Simulation summary

## O vacancy with added OH near the interface of SiO2 on Si(001) (model 2), z = 0.8 Å into Si, with z = 0 at interface 1
HISS results
remark: one site in one model; one charge is only metastable; a lower structure may be missing; the same calculation in HSE06 missed its lab check
transition level above valence band of Si (+1/0): 1.58 eV
transition level above valence band of Si (+1/-1): 1.42 eV